First-principles data

crystal; case; theory; remark; E_FS^seg, bulk Al3Sc substitutional site to Al3Sc fracture surface (negative if bound) [eV]
substitutional W on the Al sublattice at the Al3Sc(111)/bilayer graphene coincidence interface; one solute atom per 0.87 nm², matched at 3:16 surface cells, rotated by 30°, graphene strained by 1.8% and 1.8%; r2SCAN+rVV10; "not checked against measurements; an idealized interface, with no sites tried inside the graphene"; 0.15